At the HISS level, interstitial H near the Al2O3/GaN(0001) interface (3.7 Å into the amorphous Al2O3 from interface 1, the Ga face, (0001), of GaN against Al2O3, bonded to 1 O at charge +1, bonded to 2 Al at charge -1) (remark: one site in one model; its depth differs with its charge; the same calculation in HSE06 missed its lab check) shows an ε(+1/-1) − E_VBM, GaN of 3.16 eV.
At the TASK level, an O vacancy near the interface of SiO2 on GaN(1-100) (0.7 Å into the amorphous SiO2 from interface 2, at a site bonded to 1 Ga + 1 Si) (remark: one site in one model; a metastable level in HSE06; not converged with the cell's size; the same calculation in HSE06 missed its lab check) shows an ε(+2/+1) − E_VBM, GaN of 1.31 eV and an ε(+1/0) − E_VBM, GaN of 0.83 eV.